According to WC, BaSc2ZrS4 in C2/m has a density of electronic states g(E) within roughly 0.2 eV on either side of the Fermi level of 0.403 states/eV per atom. According to PET-OMAD-S (machine-learned potential), LaAgSb2 in P4/nmm (-1.2% biaxial strain in the (100) plane) has an E(ε) − E(0) of 2.250 meV atom⁻¹ and an average in-plane normal stress (+ tensile, − compressive) of -1.271 GPa. At the DFT (PBEsol) level, ordered Ti0.25Zr0.75O2 in P-4m2 shows a V/N of 11 Å^3/atom. At the MACE-MPA-0 (machine-learned potential) level, TiTaGe2 in Pmm2 ((100)-plane biaxial strain: +1%) shows an E(ε) − E(0) of 1.618 meV atom⁻¹ and an average in-plane normal stress (+ tensile, − compressive) of 1.642 GPa.